* intermetallic LiPdGa₂ (Fm-3m), r2SCAN-optimized geometry: LAK + Boltzmann transport with a constant relaxation time (remark: the same calculation in r2SCAN missed its lab check on Hall coefficients for a constant mean free path) ordinary Hall effect (OHE) coefficient at 295 K (weak field, negative for electrons) 1.46 ×10⁻¹⁰ m³/C
* CH₂C(O)O* fragmentation step giving CH₂* + CO₂* on an Cu(111) slab: rev-vdW-DF2 (remark: not checked against measurements) surface reaction energy ΔE, each adsorbate in its own cell 0.57 eV
* amorphous TiO2 with 4.1 OH per nm², reaction O-H* + Hf(NMe2)4 → O-Hf(NMe2)3* + HNMe2 (Hf(NMe2)4 = tetrakis(dimethylamido)hafnium) at a full inhibitor layer of trimethoxy(propyl)silane (bound by Si(nPr)(OMe)3 + H* → SiC5H13O2* + CH4O; 2.0 per nm²), 1.46 nm² cell: HSE06-D3(BJ)//r2SCAN+rVV10 (remark: not checked against measurements; from a constrained structure, not a true saddle; one patch of a glass that a learned potential made; other bonds change too; the top may be a constrained point on the way into the layer) ETS relative to the separated reactants -0.20 eV, activation barrier from the adsorbed state 0.77 eV, ΔETS, inhibited minus uninhibited surface, each at its best site 2.13 eV
* the reaction HCOOH* + F* → HCOO* + HF* on W(110): RPBE//rev-vdW-DF2 (remark: the top lies below the separated reactants or products) activation energy relative to the separately adsorbed reactants 0.39 eV
* ionization of [PdCl₂(H₂O)₂] in water to its conjugate base [PdCl₂(OH)(H₂O)]⁻ and H⁺: ωB97M-V/SMD//B3LYP-D4 with 12 explicit outer waters plus a DLPNO-CCSD(T) correction found without them (remark: the same calculation in ωB97M-V/SMD missed its lab check; the method's mean absolute error on like measurements is 1.9 log units) pKa value at 25 °C 4.9
* a-InGaZnO₄, O atom (bonded to 2 In and 2 Ga; to 1 In and 2 Ga without the defect; 3.62 Å from the defect) at an O vacancy (charge +2; the missing O was bonded to 2 Ga and 1 Zn; nearest metals Zn at 1.6 Å, Ga at 2.3 Å, Ga at 2.3 Å, Ga at 2.6 Å and Ga at 3.2 Å): HSE06 on r2SCAN geometries (remark: such values missed their lab check; a learned potential made the glass) ¹⁷O NMR quadrupolar coupling parameter C_Q 4.83 MHz
* (0001) surface of β-Si₃N₄ with 6.0 OH and 6.0 NH groups per square nanometre, reaction O-H* + MoCl5 → O-MoCl4* + HCl, surface cell area 1.50 nm², p = 10 Pa: transition-state theory on optB88-vdW//r2SCAN+rVV10 (remark: r2SCAN+rVV10 missed its lab check on sticking probabilities; a higher saddle may lie on the way; includes a surface proton's move; the slab has a lower form) log10 of the site-normalised net rate (s⁻¹) at 150 °C, parallel reactions not considered -4.4, log10 of the site-normalised net rate (s⁻¹) at 250 °C, parallel reactions not considered -1.1, log10 of the site-normalised net rate (s⁻¹) at 350 °C, parallel reactions not considered -0.1, log10 of the site-normalised net rate (s⁻¹) at 450 °C, parallel reactions not considered -0.2
* gas-phase reaction Se(NEtMe)2 → SeH(NEtMe) + MeN=CHMe: CCSD(T)//PBE0-D3(BJ) (remark: not checked against measurements) ΔrH(298 K) 30.0 kJ/mol
* gas-phase EI fragmentation MgH(OH) + e⁻ → [Mg(OH)]⁺ + H + 2e⁻: CCSD(T)//ωB97X-D3(BJ) (remark: not checked against measurements) thermodynamic threshold energy at 0 K 10.35 eV
* rutile TiO₂ supercell (16 formula units) containing 1 oxygen vacancy and 2 Al substituting for Ti, lowest-energy config. found, fully strained (100) epi film on RuO₂, SG P1, ideal rutile a, b, c axes: r2SCAN+rVV10 (remark: not checked against measurements; the rutile cell can't hold a distortion that may lower it; undoped rutile TiO2 comes out much too soft; includes local shifts around the defects) average polar shift of Ti in the a direction 0.042 Å, b component of the average Ti polar displacement 0.041 Å, mean Ti polar displacement along the c axis 0.105 Å
* an isolated pair of neutral V atoms, lowest electronic state found, head-on collision, by centre-of-mass energy: scalar-relativistic r2SCAN (remark: not checked against measurements; r2SCAN's free V atom has a configuration that isn't the lowest in CCSD(T)) distance of closest approach r0 at E = 1 eV 1.419 Å, distance of closest approach r0 at E = 3 eV 1.361 Å, distance of closest approach r0 at E = 10 eV 1.247 Å, distance of closest approach r0 at E = 30 eV 1.089 Å, distance of closest approach r0 at E = 100 eV 0.878 Å
* amorphous In-Zn oxide (In:Zn = 1:3), Zn atom (bonded to 4 O; 3.82 Å from the defect) at an O vacancy (charge +2; the missing O was bonded to 1 In and 3 Zn; nearest metals In at 2.1 Å, Zn at 2.3 Å, Zn at 2.7 Å, Zn at 3.1 Å and Zn at 3.2 Å): r2SCAN (remark: not checked against measurements; a learned potential made the glass; without the cell's charged background, about 0.2 eV higher per unit of positive charge; with the core hole its sign may differ) initial-state ΔBE(Zn 1s) vs. the Zn mean in the defect-free film 0.27 eV, initial-state Zn 1s core-level shift (CLS) from the same atom's binding energy in the pristine structure -0.08 eV
* gas-phase dissociative ionization e⁻ + Hnacnac → nacnac⁺ (rearranged) + H + 2 e⁻, parent molecule: N,N'-dimethyl-2,4-pentanediimine (enamine), nacnac: the neutral radical of the N,N'-dimethyl-2,4-pentanediiminato ligand: r2SCAN-D4//ωB97X-D3(BJ) thermodynamic threshold energy at 0 K 8.29 eV
* amorphous In-Zn oxide (In:Zn = 1:5), H atom (neighbours Zn at 1.71 Å (which has 3 O), In at 1.94 Å (4 O), Zn at 1.98 Å (3 O); nearest O at 2.66 and 2.69 Å; H at 2.12 Å) at an O vacancy holding two H (charge 0; as two H on metals; the missing O was bonded to 1 In and 3 Zn; nearest metals Zn at 2.0 Å, Zn at 2.1 Å, In at 2.4 Å, Zn at 2.6 Å and Zn at 2.6 Å): HSE06 on r2SCAN geometries (remark: such values missed their lab check, which had only other elements; a learned potential made the glass) ²H quadrupole coupling constant C_Q 0.054 MHz, EFG tensor asymmetry 0.69
* SiC (P63mc), 4H polytype, in shear on (0001) along [1-100], other stresses relaxed: r2SCAN d(Si–C) of the most stretched bond at shear strain γ = 17.5% 1.927 Å, d(Si–C) of the most stretched bond at shear strain γ = 21% 1.948 Å, d(Si–C) of the most stretched bond at shear strain γ = 24.5% 1.978 Å, d(Si–C) of the most stretched bond at shear strain γ = 28% 2.021 Å, d(Si–C) of the most stretched bond at shear strain γ = 28.9% 2.047 Å, d(Si–C) of the most stretched bond at shear strain γ = 29.3% 2.084 Å
* gaseous AlBr2Cl, partial pressure 10 Pa in 100 Pa of N₂: unimolecular rate theory on ωB97M(2)//PBE0-D3(BJ) (remark: the same calculation in ωB97M-V missed its lab check on main-group rates) log₁₀ k_uni,tot (s⁻¹), upper bound for one-step decomposition at T = 100 °C -42.9, log₁₀ k_uni,tot (s⁻¹), upper bound for one-step decomposition at T = 200 °C -31.2, log₁₀ k_uni,tot (s⁻¹), upper bound for one-step decomposition at T = 300 °C -23.6, log₁₀ k_uni,tot (s⁻¹), upper bound for one-step decomposition at T = 400 °C -18.3
* a-HfO₂ (6.7 OH/nm²), tricarbonyl(trimethylenemethane)ruthenium adsorbed, 1.19 nm² of surface per supercell: r2SCAN+rVV10 (remark: one patch of a glass that a learned potential made) d_min(O_molecule–H_surface) 2.25 Å, Bader charge of the adsorbate 0.00 e
* amorphous 1:1:4 indium-gallium-zinc oxide, Ga atom (bonded to 4 O; 2.97 Å from the defect) at interstitial H (charge -1; as a hydroxyl; nearest metals Ga at 2.4 Å, Zn at 2.5 Å, Zn at 2.6 Å, Ga at 2.8 Å and Ga at 3.0 Å): HSE06 on r2SCAN geometries (remark: such values missed their lab check; a learned potential made the glass; it may ionize in a larger cell; metals trap two of the electrons, and in HSE06 such forms are almost never as stable as charge +1) ⁷¹Ga quadrupolar coupling constant C_Q -9.2 MHz
* AsH2(tBu) adsorbed on α-cristobalite SiO2(101) with 4.9 single silanols per nm², coverage 0.61 per nm², intact: RPBE-D3//r2SCAN+rVV10 (remark: the same calculation in r2SCAN+rVV10 missed its lab check) Ead (negative values indicate attraction to the surface) -0.47 eV
* SiClCH₃* dissociation to SiCH₃* + Cl* at the (0001) surface of cobalt: RPBE//rev-vdW-DF2 forward activation barrier from the adsorbed reactant 0.12 eV
* silicon-I, gallium–nitrogen defect pair (GaSi–NSi), charge 0, atom: N with 3 Si at 1.87 to 1.88 Å, part of the defect: r2SCAN ΔSCF (remark: such values missed their lab check; one k-point can split like atoms by about 0.3 eV) ΔEB(N 1s) relative to N_Si (q = -1) 0.92 eV, N 1s initial-state CLS vs. N_Si (q = -1) 0.98 eV, final-state contribution to the N 1s core-level shift relative to N on the Si site in charge state -1 -0.06 eV
* LiNbO3-type lithium tantalate, tin-for-tantalum substitution (SnTa): DD-RSH-CAM (remark: the carriers may be the host's own; a charge may not be stable; this method missed its lab check) (3+/0) CTL above the VBM 1.87 eV, (3+/0) CTL below the CBM 4.75 eV
* gaseous Ni(CO)3(py), name: tricarbonyl(pyridine)nickel: ωB97M-V without VV10//ωB97X-D3(BJ) (remark: not checked against measurements) rotationally averaged electronic polarisability in the static limit 20.6 Å³
* SiH₂Cl₂(ads) on clean Mo(110), molecular adsorbate, areal density 0.89 nm⁻²: vdW-DF2 (remark: at best metastable, as a reacted form is lower in r2SCAN+rVV10) shortest Si(adsorbate)-Mo(surface) bond length 2.56 Å
* gas-phase dissociative electron attachment e⁻ + MeNO2 → CH2NO2⁻ + H, parent molecule: nitromethane: CCSD(T)//ωB97X-D3(BJ) (remark: not checked against measurements) thermodynamic threshold energy at 0 K 1.85 eV
* free-standing HfO₂ slab (parent phase: monoclinic P21/c, orientation: (-111), cation layers: 6), 1 Hf of the second cation layer replaced by Ba, with 1 O vacancy, per 44 Å² cell, no adsorbates: r2SCAN+rVV10 (remark: not checked against measurements) solution energy (taking up rock-salt BaO and giving off monoclinic HfO2) 1.746 eV per Ba, doping-induced change in the vacuum level difference (dopant-side surface minus opposite surface) -0.62 eV
* tetragonal strontium titanate (I4/mcm), copper-for-titanium substitution (CuTi), charge -1, spin 1, about C1 symmetry, nucleus: Ti with 6 O at 1.91 to 2.01 Å, 3.9 Å from the atom with the most spin, mean of 3 alike: r2SCAN on HSE06 geometries (remark: hardly checked against measurements for such a metal; some of the distortion may be the host's own; in a test radical the isotropic part was over 25% off the all-electron value) ⁴⁷Ti isotropic hyperfine coupling constant -4.94 MHz, anisotropic HFCC b(⁴⁷Ti) in A∥ = A_iso + 2b -0.98 MHz
* amorphous 2:1:2 indium-gallium-zinc oxide, H atom (of a hydroxyl; nearest O at 0.981 and 1.81 Å; its O has Zn at 2.01 Å (which has 5 O), In at 2.25 Å (4 O)) at interstitial H (charge -1; as a hydroxyl; nearest metals Zn at 2.4 Å, Zn at 2.4 Å, Zn at 2.6 Å, In at 2.9 Å and In at 3.0 Å): r2SCAN (remark: such values missed their lab check, which had only other elements; a learned potential made the glass; it may ionize in a larger cell; metals trap two of the electrons, and in HSE06 such forms are almost never as stable as charge +1; includes a lasting rearrangement of the glass) ²H quadrupole coupling constant C_Q 0.244 MHz, EFG tensor asymmetry 0.08
* the aqueous cleavage of the Si-N bond of Si(NHSiH3)2F-NHSiH3 (a cluster model of silicon nitride) by water (helped by F⁻), 3 further explicit waters, etchant at 1 mol/L, associative path: PBE0-D3(BJ)/SMD//B3LYP-D4 (remark: this method missed its lab check; the change with temperature is unreliable; ωB97M-V's Si-N barriers are far below those from measured etch rates) log10 of the pseudo-first-order Eyring rate constant per bond in s⁻¹ at 80 °C and 1 mol/L etchant 1.4
* the gas-phase dissociation Cu(nacnac)(PH3) → Cu(nacnac) + PH3, nacnac: N,N'-dimethyl-2,4-pentanediiminato: B2GP-PLYP-D3(BJ)//ωB97X-D3(BJ) (remark: not checked against measurements) bond dissociation energy (BDE) at 0 K 1.22 eV
* clean TiN(100), reaction [C2H3O2]* + Ru(C6H6)(chd) → [C2H3O2]Ru(C6H6)* + chd (Ru(C6H6)(chd) = (benzene)(1,3-cyclohexadiene)ruthenium) at a full inhibitor layer of acetic acid (bound by AcOH → C2H3O2* + ½ H2; 5.6 per nm²), less one molecule per cell,, 1.78 nm² of surface per supercell: r2SCAN+rVV10 (remark: not checked against measurements; from a constrained structure, not a true saddle; its electronic state is in doubt) ETS relative to the separated reactants 3.19 eV, activation barrier from the adsorbed state 4.32 eV
* reactant complex of the gas-phase ligand exchange Nb((CH3)3CN)(N(CH3)2)3 + AlCl3 → Nb((CH3)3CN)(N(CH3)2)2Cl + Al(N(CH3)2)Cl2, spin multiplicity 1: ωB97M-V//ωB97X-D3(BJ) (remark: not checked against measurements) ΔH(298 K) relative to separated reactants -202.9 kJ/mol